Calculated properties

Calculations on rhombohedral K₃CeAc₃O₈ in R3̄m with r²SCAN yield an occupation n_6d per Ac atom of 1.1, a centre of gravity of the occupied Ac 6d states with respect to the top of the valence band of -1.44 eV, an occupation n_5f per Ac atom of 0.4, a centre of gravity of the occupied Ac 5f states with respect to the top of the valence band of -0.90 eV, an occupation n_2p per O atom of 4.8 and a centre of gravity of the occupied O 2p states with respect to the top of the valence band of -1.01 eV.
With r²SCAN, we obtain for hexagonal CaMgGa₄ in P6̄m2 an occupation n_4s per Ga atom of 1.2, a gallium 4s band centre (filled states only, Fermi level at zero) of -6.90 eV, an occupation n_4p per Ga atom of 2.6 and a gallium 4p band centre (filled states only, Fermi level at zero) of -3.26 eV.